{"formula": "all-amorphous Al2O3-on-In3GaZn2O8 stack", "case": "In vacancy with added H (charge -2; 2.3 Å into the amorphous In3GaZn2O8 from the interface; nearest its centre are H at 0.8 Å, O at 1.0 Å and Zn at 1.5 Å) in a stack", "xc": "PBEsol on HSE06 geometries", "remark": "atoms' shifts narrowly missed their lab check; one small model of the interface; includes a wider rearrangement of the stack; atoms move off their sites", "initial-state In 3d binding-energy shift caused by the defect (one atom 2.7 Å from the defect's centre) [eV]": 0.06, "initial-state In 3d binding-energy shift caused by the defect (one atom 2.9 Å from the defect's centre) [eV]": -0.60, "initial-state O 1s binding-energy shift caused by the defect (one atom 3.0 Å from the defect's centre) [eV]": -0.33, "initial-state Zn 2p binding-energy shift caused by the defect (one atom 3.0 Å from the defect's centre) [eV]": -0.12, "initial-state In 3d binding-energy shift caused by the defect (one atom 3.2 Å from the defect's centre) [eV]": -0.41, "initial-state O 1s binding-energy shift caused by the defect (one atom 3.3 Å from the defect's centre) [eV]": -0.30}